When a calcium-on-hafnium substitution complexed with a niobium-on-hafnium substitution in monoclinic HfO2 [P21/c, monoclinic] (charge 0, spin 1/2, about C1 symmetry, nucleus: Ca with 7 O at 2.21 to 2.40 Å, part of the defect, 2.27 Å from the atom with the most spin) is calculated with HSE06 hybrid DFT (remark: this charge is never the stable one; the isotropic part lacks core polarization), the ⁴³Ca Fermi-contact hyperfine constant is 1.03 MHz and the anisotropic ⁴³Ca hyperfine constant b (A∥ = a + 2b) is -0.49 MHz.